Simulation summary

- a-InGaZnO4 cooled at a rate of 270 × 10¹² K/s, Ga atom (bonded to 4 O; 3.31 Å from the defect) at an O vacancy (charge 0; the missing O was bonded to 2 In, 1 Ga and 1 Zn; nearest metals Ga at 1.5 Å, Zn at 2.2 Å, In at 2.3 Å, In at 2.8 Å and Ga at 3.3 Å): LAK on r2SCAN geometries (remark: such values missed their lab check; a learned potential made the glass) ⁷¹Ga NMR quadrupolar coupling parameter C_Q 15.7 MHz